DFT results

r²SCAN predicts that NiInTiSe3 (space group P21/m, no. 11) has an average Ni Bader charge of 0.23 e, an average In Bader charge of 0.73 e, an average Ti Bader charge of 1.65 e and an average Se Bader charge of -0.87 e.
r2SCAN+rVV10 gives C22H24N4O10 (space group P-1, no. 2) an energy above the convex hull of 209 meV/atom, an E_coh of 4.94 eV atom⁻¹ and a ρ of 1.53 g/cc.
r²SCAN gives Y4Mg3Co (space group P4/mmm, no. 123) an electric field gradient V_zz at Co of -0.67 ×10²¹ V/m², an EFG asymmetry parameter η at the Co site of 0.00, an absolute value of eQV_zz/h at the cobalt nucleus of 6.82 MHz and a highest Co NQR frequency of 1.46 MHz.
r2SCAN + SOC gives LiHg2IO6 (space group R-3, no. 148) a valence-band spin splitting of 0.00 meV, a linear spin-splitting coefficient for holes of 0.00 eV Å, a spin splitting Δ_CB of 0.00 meV and a k-linear conduction-band spin-splitting coefficient of 0.00 eV Å.